[a calculation of effective masses (r²SCAN on HSE06's structure, without spin-orbit coupling)] O₉Ta₃Y in P2₁/m, #11: average hole effective mass = 2.91 m₀, lowest hole effective mass in any crystal direction = 1.52 m₀, hole effective mass in the heaviest direction = 12.59 m₀, hole density-of-states effective mass = 9.24 m₀, splitting between the top two valence bands at the VBM = 0.12 eV, smallest energy separation to the next band among states near the valence band maximum = 0.00 eV
[a calculation of effective masses (r²SCAN on HSE06's structure, without spin-orbit coupling)] orthorhombic Ba₂In₂O₅: average hole effective mass = 0.75 m₀, lowest hole effective mass in any crystal direction = 0.43 m₀, hole density-of-states effective mass = 1.86 m₀, splitting between the top two valence bands at the VBM = 0.59 eV, smallest energy separation to the next band among states near the valence band maximum = 0.51 eV, energy separation between the VBM and the opposite-spin valence band edge = 0.00 eV
[r²SCAN, averaged at 300 K, over all directions] Na₂O₇Se₂ in P1̄, #2: average hole effective mass = 9.38 m₀
[r²SCAN, averaged at 300 K, over all directions] Sc3Al5O12 in Ia-3d: average hole effective mass = 4.11 m₀
[r²SCAN+rVV10, averaged at 300 K] BaCdGeSe₄ in Ama2, #40: average hole effective mass = 0.94 m₀
[r²SCAN+rVV10, averaged at 300 K] Mo₂O₈Zr in P3̄1c, #163: average hole effective mass = 7.18 m₀
[r²SCAN+rVV10, averaged at 300 K] AgInTe₄Zn₂ in I4̄2m, #121: average hole effective mass = 0.48 m₀
[r²SCAN, averaged at 300 K, over all directions] AlO₈RbSi₃ in P1̄, #2: average hole effective mass = 8.03 m₀
[r²SCAN, without spin-orbit coupling, averaged at 300 K, over all directions] BaTe3 in P-421m: average hole effective mass = 1.603 m₀
[r²SCAN+rVV10, averaged at 300 K] F₆SrZr in Cmme, #67: average hole effective mass = 4.00 m₀
[r²SCAN+rVV10, averaged at 300 K] CdClF in R3̄m, #166: average hole effective mass = 3.13 m₀
[r²SCAN+rVV10, averaged at 300 K] anti-K2NiF4-type OSb₂Sr₄: average hole effective mass = 0.50 m₀
[r²SCAN, averaged at 300 K, over all directions] MgSn2O5 in Cmcm: average hole effective mass = 1.94 m₀
[r²SCAN, averaged at 300 K, over all directions] MgSiO3 in Pm-3m: average hole effective mass = 1.44 m₀
[r²SCAN, averaged at 300 K, over all directions] MgAl2GeN4 in I-42m: average hole effective mass = 1.99 m₀